DFT results

When Mg₄In₄Sn [I4/mmm] is calculated with r2SCAN, the formation energy per atom is -0.08 eV atom⁻¹.

When Tl₃DySb₂S₆ [C2/m] is calculated with r2SCAN+rVV10, the Tl 6s electron count per atom (filled states) is 1.9, the Tl 6s-band center vs. VBM (occupied states) is -4.49 eV, the Tl 6p electron count per atom (filled states) is 1.0, the Dy 5d electron count per atom (filled states) is 1.8, the Sb 5s electron count per atom (filled states) is 1.9 and the Sb 5s-band center vs. VBM (occupied states) is -7.81 eV.

We ran HSE06 on C₁₄H₁₀CuN₆O₄ [Cc] and found that its calculated smallest direct gap is 3.91 eV.

We ran r2SCAN on Y₅Co₄ [C2/m] and found that its C44 is 32.3 GPa, its C55 is 34.9 GPa, its C66 is 33.8 GPa, its C15 is -0.2 GPa, its C25 is 8.5 GPa and its C35 is -14.8 GPa.

We ran r2SCAN on LaYMo₂C₃ [Cm] and found that its spectral reflectance R(λ) at 450 nm is 41 %, its spectral reflectance R(λ) at 550 nm is 42 %, its spectral reflectance R(λ) at 633 nm is 42 % and its spectral reflectance R(λ) at 650 nm is 43 %.

We ran r2SCAN on Y₂CoPt₃Al₄ [P4̄m2] and found that its magnetization M is 0.00 μB/atom.

When MgIrPd2B [P4/mmm] is calculated with r2SCAN, the C11 is 323 GPa, the C12 is 84.7 GPa, the C13 is 100 GPa, the C33 is 419 GPa, the C44 is 71.5 GPa and the C66 is 20.2 GPa.

When Ba₁₀YBi₉O₃₀ [P1̄] is calculated with r2SCAN, the yttrium electric field gradient (V_zz) is 1.06 ×10²¹ V/m² and the yttrium electric field gradient (EFG) asymmetry parameter is 0.71.

We ran r2SCAN on La2Co3IrP4 [P-4m2] and found that its G is 84.5 GPa, its Young's modulus is 214 GPa, its Poisson's ratio (μ) is 0.27, its crystal density is 8.25 g/cm3, its incompressibility K is 152 GPa and its universal anisotropic index is 0.34.

When FeSb₂O₄ [P4₂/mbc] is calculated with r2SCAN+U, the ⟨μ_spin(Fe)⟩ including induced moments is 4 μ_B.

When Hf3NiAl2N [Fd-3m] is calculated with r2SCAN, the spectral reflectance R(λ) at 450 nm is 43 %, the spectral reflectance R(λ) at 550 nm is 45 %, the spectral reflectance R(λ) at 633 nm is 51 % and the spectral reflectance R(λ) at 650 nm is 51 %.

We ran r2SCAN on Co₃Rh₄ [I4/mmm] and found that its ε′(633 nm) is -16 and its absorptive part ε_2 of the complex permittivity for 633 nm light is 28.

When Sr₂Au₅Al [I4mm] is calculated with r2SCAN, the resistivity–mean free path product along the worst axis is 29.7 ×10⁻¹⁶ Ω m².

When Ca₂NiO₄ [I4/mmm] is calculated with r2SCAN+U, the absorptive part ε_2 of the interband dielectric function averaged from 800 to 2500 nm is 5.3.

When Li₃MnSiO₄(CO₃) [P2₁/m] is calculated with r2SCAN+U, the average QTAIM charge of Li is 0.91 e, the average QTAIM charge of Mn is 1.88 e, the average QTAIM charge of Si is 3.31 e, the average QTAIM charge of C is 2.35 e and the average QTAIM charge of O is -1.47 e.

When RbLiSO₃·2H₂O [Cm] is calculated with r2SCAN, the energy above the ground-state hull is 47 meV per atom, the cohesive energy (E_coh) is 3.87 eV atom⁻¹ and the crystal density is 2.43 g/cm3.